First-principles data

[RPBE//rev-vdW-DF2] *CH3CHO → *CH3CO + *H on the Co/Si-terminated CoSi2(110) facet (remark: not checked against measurements): reaction energy (each species adsorbed separately) = 0.41 eV
[r2SCAN+rVV10//rev-vdW-DF2] reaction Ru(C6H6)* + O* → Ru* + cyclo[CH(O)CHCHCHCHCH]* on Ru(0001) (remark: this method puts whole depositions too far uphill): reaction energy (each species adsorbed separately) = 1.00 eV
[rev-vdW-DF2//r2SCAN+rVV10] amorphous SiO2 with 4.1 OH per nm², carrying the product of O-H* + Mo(cht)(CO)3 → O-Mo(CO)3(cht·H)*, reaction Mo(CO)3(cht·H)* + H2 → Mo(CO)2(cht·H)(H2)* + CO, A = 1.45 nm² per cell (remark: not checked against measurements; one patch of a glass that a learned potential made; the slab has a lower form): reaction energy (from the separated reactants to the separated products) = 1.09 eV
[rev-vdW-DF2] the reaction HCN* → CN* + H* on Si-terminated ZrSi2(021) (axes c < a < b) (remark: not checked against measurements): reaction energy (each species adsorbed separately) = -0.09 eV
[HSE06-D3(BJ)//r2SCAN+rVV10] a-HfO2 slab with 6.7 surface OH per nm², reaction [I]* + HfCl4 → Cl* + [I]HfCl3 at a full inhibitor layer of iodoethane (bound by EtI → C2H5* + I*; 1.7 per nm²), A = 1.19 nm² per cell (remark: not checked against measurements; one patch of a glass that a learned potential made): reaction energy (from the separated reactants to the separated products) = 1.42 eV
[rev-vdW-DF2] reaction IrF* → Ir* + F* on Ir(111) precovered with 3.9 CO per nm², in-plane cell area 1.03 nm² (remark: this method puts whole depositions too far uphill): reaction energy (each species adsorbed separately) = 1.39 eV
[r2SCAN+rVV10//rev-vdW-DF2] the reaction BHCl2* → BCl2* + H* on Cu(111) (remark: not checked against measurements): reaction energy (each species adsorbed separately) = 0.30 eV
[optB88-vdW//r2SCAN+rVV10] a-Al2O3 slab with 7.2 surface OH per nm², reaction O-H* + MoOCl4 → O-MoOCl3* + HCl at a full inhibitor layer of acetylacetone (enol) (bound by Hacac + OH* → C5H7O2* + H2O; 3.6 per nm²), A = 1.11 nm² per cell (remark: not checked against measurements; a product has no bond to the surface, and might desorb; one patch of a glass that a learned potential made; the slab has a lower form): reaction energy (from the separated reactants to the adsorbed products) = 0.84 eV, reaction energy (from the separated reactants to the separated products) = -0.09 eV
[r2SCAN+rVV10//rev-vdW-DF2] decomposition of HCOOH* to CHOH* + O* on the (110) surface of molybdenum precovered with ethylbenzene at 1.7 molecules per square nanometer, 1.75 nm² cell, PhEt: ethylbenzene (remark: not checked against measurements; the search may have missed a lower arrangement of the layer): reaction energy (each species adsorbed separately) = -1.15 eV
[optB88-vdW//rev-vdW-DF2] breakdown of Al(CH3)3F already adsorbed on rhodium (111) into Al(CH3)2F* and CH3* (remark: this method puts whole depositions too far uphill; a bond is so stretched that an adsorbate may be little more than its pieces; a pose with a barely broken bond is lower): reaction energy (each species adsorbed separately) = -1.21 eV
[rev-vdW-DF2] decomposition of surface-bound CH2CH to CH2C* and H* on Ru/Si-terminated CsCl-type RuSi (110) (remark: not checked against measurements): reaction energy (each species adsorbed separately) = 0.04 eV
[rev-vdW-DF2] dissociation of adsorbed Al(CH3CH(CH2)CH3)2(Cp) into adsorbed Al(CH3CH(CH2)CH3)2 and adsorbed Cp on Al/Co-terminated CoAl(110) (remark: this method puts whole depositions too far uphill): reaction energy (each species adsorbed separately) = -0.09 eV
[rev-vdW-DF2] elementary step Ti(CH3)(NH2)Cl3* → Ti(CH3)Cl3* + NH2* on TiN(100) with mixed N/Ti termination (remark: this method puts whole depositions too far uphill): reaction energy (each species adsorbed separately) = 0.21 eV
[optB88-vdW//rev-vdW-DF2] surface reaction SiCl2OC(CH3)(CHC(CH3)(O))(ads) → SiClOC(CH3)(CHC(CH3)(O))(ads) + Cl(ads) on PtSi(011) with Si termination (b < a < c setting) (remark: not checked against measurements): reaction energy (each species adsorbed separately) = -0.27 eV
[r2SCAN+rVV10] bare W(110), reaction [C5H7O2]* + HfCp2Me2 → Me* + [C5H7O2]Hf(C5H5)2Me* (HfCp2Me2 = bis(cyclopentadienyl)dimethylhafnium) at a full inhibitor layer of acetylacetone (enol) (bound by Hacac → C5H7O2* + ½ H2; 2.7 per nm²), 1.48 nm² cell (remark: not checked against measurements): reaction energy (from the separated reactants to the adsorbed products) = 0.12 eV
[r2SCAN+rVV10] otherwise H-terminated GaN(0001)-(2×2) with N adatoms, reaction Cl* + H* → HCl(g) (recombinative desorption) at an adatom and the nearest rest atom (N-H and Ga-Cl), A = 1.05 nm² per surface cell (remark: not checked against measurements): reaction energy (to the separated products) = 4.60 eV